First-principles data

Compound & Space group & Theory & Remark & Formation energy [eV per atom] & experiment \\
\hline
Fe2Co3Ni3 & P-4m2 & GGA-PBEsol & - & 0.0 & - \\
1T-HfSe2 & P-3m1 & PET-OMAD-S+D3(BJ) (machine-learned potential) & - & -1.3 & - \\
ZrTiSi2 & Pmc21 & PET-OMat-S (machine-learned potential) & - & -0.8 & - \\
Y2ScGaAlN5 & Cm & LDA & doubtful: it includes the strain energy of another functional's geometry & -1.5 & - \\
Au3Bi3In2Sn & P3m1 & PBE+D3(BJ) & - & -0.1 & - \\
VRu2IrO8 & Pm & BLYP & doubtful: it includes the strain energy of another functional's geometry & -1.4 & - \\
Co2SbAsS2 & P21 & GGA-PBE & - & -0.4 & - \\
Ca4CdO5 & Immm & GGA-PBEsol & - & -2.7 & - \\
Pb3Si2GeC6 & P31m & PET-MAD-S 1.6+D3(BJ) (machine-learned potential) & - & 0.9 & - \\
pyrochlore Y2Zr2O7 & - & SevenNet-l3i5 (machine-learned potential) & - & -3.4 & Y2Zr2O7 (Fm-3m): formation enthalpy -985.18 kcal/mol (298 K) \\
Si4GeSn3 & P2 & r²SCAN & - & 0.1 & - \\
CoPdNi & P3m1 & PET-OMat-S (machine-learned potential) & - & 0.1 & - \\